Calculated properties

r2SCAN+U run on orthorhombic Rb4TiRuO6 in Amm2, orthorhombic finished: average volume per atom = 17.8 A^3/atom